{"compound": "CsH2AsO3S", "space_group": "Cm, No. 8", "method": "r2SCAN", "distance to the next valence band [eV]": 0.00}
{"compound": "(H3O)I·2H2O", "space_group": "Cc, No. 9", "method": "r2SCAN+rVV10", "energy of formation [eV per atom]": -0.9}
{"compound": "AgCaF6", "space_group": "P-1, No. 2", "method": "r2SCAN shifted to the HSE06 gap", "calculated onset above band gap [eV]": 0.08, "onset of direct absorption at 10 per μm [eV]": 2.29, "direct absorption at 589 nm [per μm]": 0.00, "efficiency of an ideal solar cell 0.5 μm thick by direct absorption [%]": 12.0}
{"compound": "Sr2Zn3GaGe4", "space_group": "P-4m2", "method": "r2SCAN", "remark": "metallic, and in good metals electrons carry most of the heat", "bulk over shear modulus": 2.17, "longitudinal sound speed [km/s]": 4.16, "transverse sound speed [km/s]": 2.22, "mean sound speed [km/s]": 2.48, "Debye temperature [K]": 269, "minimum lattice thermal conductivity [W/(m K)]": 0.64}
{"compound": "Np3CuK4O12", "space_group": "I4/mmm, No. 139", "method": "r2SCAN", "energy above hull [meV/atom]": 50, "cohesive energy [eV/atom]": 5.30, "density [g/cm³]": 6.32, "formation energy with spin-orbit coupling [eV/atom]": -2.610}
{"compound": "Li3CuS2", "space_group": "Ibam", "method": "HSE06", "calculated band gap [eV]": 3.1}
{"compound": "Ti8C4ON3", "space_group": "R-3m, No. 166", "method": "r2SCAN", "plasma frequency [eV]": 5.11, "rms Fermi velocity [×10⁵ m/s]": 5.22, "resistivity times mean free path [×10⁻¹⁶ Ω m²]": 10.5, "lowest plasma frequency [eV]": 4.47, "highest plasma frequency [eV]": 5.39, "resistivity times mean free path along best axis [×10⁻¹⁶ Ω m²]": 9.43}
{"compound": "FeCoF4", "space_group": "Pnc2, No. 30", "method": "r2SCAN+U", "mean Bader basin volume (Co) [Å³]": 9.2, "mean Bader basin volume (Fe) [Å³]": 9.7, "mean Bader basin volume (F) [Å³]": 13.1}